compound	space group	case	functional	remark	result
Hg2Zn6SeSTe6	Cm	-	SevenNet-l3i5 (machine-learned potential)	-	heat of formation -0.42 eV/atom
SrPd2Sb2	P4/nmm	-	MS-B86bl	-	mean density of states in a window of roughly ±0.2 eV centred on EF 0.458 states/eV per atom
(10-11)-oriented Co2NiCu2 surface	R-3m	4.3 Å slab	EAM (force field)	-	surface energy 1.98 J/m2
(100)-oriented Zr2Ge surface	I4/mmm	5.8 Å slab	optPBE-vdW	-	vacuum work function 3.71 eV
Sr3CaF8	I4/mmm	Na substituting for Ca, 1 in 4	r²SCAN	-	net μ_spin per cell 1 Bohr magnetons; largest atomic spin magnetic moment 0.087 Bohr magnetons
NbW2	P-3m1	neutral W vacancy (next to 3 Nb and 5 W), 36-atom cell	r2SCAN+SOC	-	mean density of states in a window of roughly ±0.4 eV centred on EF 0.569 states/eV per atom
Zn2Al3GaSe8	R-3m	-	GGA-PBEsol	-	bulk modulus B 73 GPa
CaPd6In6	C2/m	-	WC	-	mean density of states in a window of roughly ±0.4 eV centred on EF 0.468 states/eV per atom
(100)-oriented Ti2Ni2CuAl5 surface	P4/mbm	13.0 Å slab	HSE12	-	vacuum work function 4.44 eV
Pt3Te8	R-3	-	GGA-PBEsol	-	bulk modulus B 73 GPa
(100)-oriented Na3H2I surface	Immm	8.6 Å slab	rSCAN	-	E_vac − E_VBM 5.15 eV
KRuTeO6	P312	neutral point defect K_i, supercell size: 27 atoms	GGA-PBEsol	not the ground state	mean density of states in a window of roughly ±0.4 eV centred on EF 0.251 states/eV per atom; spin polarization P close to the Fermi level -9.50 %; net μ_spin per cell 7.999 Bohr magnetons; largest atomic spin magnetic moment 1.495 Bohr magnetons
(100)-oriented AuAg8 surface	I4/mmm	17.2 Å slab	GAM	-	calculated Eg 0.00 eV
(100)-oriented K2CdSnS4 surface	C2	14.2 Å slab	HISS	-	calculated smallest valence-to-conduction band gap at the same k-point 3.378 eV
(010)-oriented BiGaSe3 surface	P2_1/m	11.7 Å slab	GGA-PBEsol	-	E_vac − E_VBM 5.42 eV
Zn2Mo3O8	P63mc	W substituting for Zn (4-fold site), 1 in 4	HSE06	doubtful: it includes the strain energy of another functional's geometry	ΔE_sub 2.72 eV